Calculated properties

crystal, space group, method, result
TiPd12Sn3, "P4/mmm, No. 123", r2SCAN meta-GGA, Vzz(Ti) 0.62 ×10²¹ V/m²; EFG asymmetry parameter η at the Ti site 0.00; magnitude of e²qQ/h at the Ti site 3.68 MHz; frequency of the uppermost Ti NQR line 0.788 MHz
CdBiSb, P-1, r2SCAN+rVV10, bare conduction-electron plasma energy Ep 4.45 eV; lowest bare plasma energy over all polarisations 2.38 eV; lowest plasmon energy ħω_pl 11.78 eV; −ε′/ε″ (633 nm) 0.14; solar-weighted absorptance of an optically thick sample 35 %; T_vis of a 10 nm film 14 %
YRhSb, "Pnma, No. 62", r2SCAN meta-GGA, small-sphere absorption in water over the 400–700 nm range 15 μm²/μm³; small-sphere absorption in water over the 700–1350 nm range 8.3 μm²/μm³
Cs2CdBr2F2, "I4/mmm, No. 139", r2SCAN+rVV10, mean Bader charge on cesium atoms 0.85 e; mean Bader charge on cadmium atoms 1.28 e; mean Bader charge on bromine atoms -0.67 e; mean Bader charge on fluorine atoms -0.83 e
NiPd3Ge2, "Ibam, No. 72", r2SCAN meta-GGA, D(EF) 0.16 per eV per atom
Ca2Pt2Sn, "C2/c, No. 15", r2SCAN meta-GGA, average Bader volume of Ca 14.0 Å3; average Bader volume of Pt 29.0 Å3; average Bader volume of Sn 27.1 Å3
Zr2NbMoC4, "R3m, No. 160", r2SCAN meta-GGA, free-carrier plasma frequency 3.62 eV; square root of the mean-square Fermi velocity 4.69 ×10⁵ m/s; product of resistivity and mean free path 18.9 ×10⁻¹⁶ Ω m²; smallest principal plasma frequency 3.55 eV; maximum plasma frequency 3.66 eV; ρ0λ along the best axis 17.9 ×10⁻¹⁶ Ω m²
RbK2BiI6, "R3, No. 146", r2SCAN+rVV10, electron occupation of the 6p subshell per bismuth atom 2.2; electron occupation of the 5p subshell per iodine atom 5.5; barycentre of the filled part of the I 5p band referenced to the valence band edge Ev -0.74 eV
LaMnRuAs2, "I-4m2, No. 119", r2SCAN meta-GGA, electron occupation of the 5d subshell per lanthanum atom 2.2; electron occupation of the 4f subshell per lanthanum atom 0.2; occupied La 4f band center relative to the Fermi level -2.00 eV; electron occupation of the 3d subshell per manganese atom 5.6; occupied Mn 3d band center relative to the Fermi level -3.16 eV; electron occupation of the 4d subshell per ruthenium atom 7.4
Bi2ZrS5, Cmcm, r2SCAN+rVV10, pressure coefficient of the band gap dE_g/dP -79.8 meV/GPa; calculated band gap volume deformation potential 3.75 eV; calculated hydrostatic deformation potential of the lowest direct gap (dE/d ln V) 0.90 eV; B 47.0 GPa
B-type scandium oxide, -, r2SCAN meta-GGA, electron occupation of the 3d subshell per scandium atom 1.2; barycentre of the filled part of the Sc 3d band referenced to the valence band edge Ev -2.54 eV; electron occupation of the 2p subshell per oxygen atom 5.0; barycentre of the filled part of the O 2p band referenced to the valence band edge Ev -2.05 eV
Mg14CuSn, "P-6m2, No. 187", r2SCAN meta-GGA, real part of the relative permittivity at 633 nm -32; imaginary part of the dielectric function at 633 nm 16